Computed values

[HSE06+D3(BJ)//r2SCAN+rVV10] supported Pd2 cluster on low-cristobalite SiO2(101) covered with OSiMe3 at 2.4 groups/nm² and OH at 2.4 groups/nm², unreacted with the surface (remark: the same calculation in r2SCAN+rVV10 missed its lab check; may include a change of the surface itself; an atom lies within the surface; rests on an intact structure that is metastable against reacting with the surface): relative energy of the upright or heaped isomer with respect to the flat-lying isomer = 0.40 eV
[RPBE] a 5-atom Zn cluster on TiN(111), with a full layer of F in the places of the next N, unreacted with the surface (remark: the same calculation in r2SCAN+rVV10 missed its lab check; a larger cell may hold a lower, longer shape; an idealized termination): relative energy of the upright or heaped isomer with respect to the flat-lying isomer = -0.30 eV